Computed values

Formula & Case & Method & Remark & ⁶⁷Zn NMR quadrupolar coupling parameter C_Q [MHz] \\
\hline
amorphous InGaZnO4 (cooled at 3 K/ps) & Zn atom (bonded to 3 O and 1 H; to 4 O without the defect; 2.04 Å from the defect) at interstitial H (charge -1; as H on metal; nearest metals Ga at 1.6 Å, Zn at 2.0 Å, Ga at 2.7 Å, Ga at 2.8 Å and Zn at 3.0 Å) & LAK on r²SCAN geometries & such values missed their lab check; a learned potential made the glass; usually not the lowest form at this charge & 38.4 \\